Computed values

Q: What does r2SCAN+U, for one domain at 0 K give for Bi2FeGaO6 (space group Pc)?
A: The magnitude of d_33 along [001] is 57.7 pC/N.

Q: What does r2SCAN, for one domain at 0 K give for MgHfWO₆ (space group #146)?
A: The magnitude of d_33 along [001] is 4.5 pC/N.

Q: What does r2SCAN, for one domain at 0 K give for lithium metavanadate (LiVO₃) (space group #161)?
A: The magnitude of d_33 along [001] is 8.4 pC/N.

Task: estimate the r2SCAN+U, for one domain at 0 K result for BiFe2SbO6 (space group R3).
Answer: magnitude of d_33 along [001] 23.4 pC/N

Task: estimate the r2SCAN, for one domain at 0 K result for LiTaWO6 (space group R3).
Answer: magnitude of d_33 along [001] 9.5 pC/N

Task: estimate the r2SCAN, for one domain at 0 K result for ScAl9N10 (space group P3m1).
Answer: magnitude of d_33 along [001] 3.3 pC/N

Task: estimate the r2SCAN+rVV10, for one domain at 0 K result for Na₃TaSeS₃ (space group #161).
Answer: magnitude of d_33 along [001] 24.0 pC/N

Q: What does r2SCAN, for one domain at 0 K give for LiMg2TaN3F (space group Amm2)?
A: The magnitude of d_33 along [001] is 9.8 pC/N.

Task: estimate the r2SCAN, for one domain at 0 K result for Mg3WN4 (space group Pmn21).
Answer: magnitude of d_33 along [001] 14.3 pC/N

Q: What does r2SCAN, for one domain at 0 K give for Ba2MoO5 (space group Pna21)?
A: The magnitude of d_33 along [001] is 27.7 pC/N.

Task: estimate the r2SCAN, for one domain at 0 K result for Ca₂Ga₂O₅ (space group #46).
Answer: magnitude of d_33 along [001] 6.1 pC/N

Task: estimate the r2SCAN, for one domain at 0 K result for NaBa₄Ga₂B₈O₁₈Br₃ (space group #102).
Answer: magnitude of d_33 along [001] 2.8 pC/N

Q: What does r2SCAN, for one domain at 0 K give for magnesium silicon nitride (MgSiN₂) (space group #33)?
A: The magnitude of d_33 along [001] is 0.0 pC/N.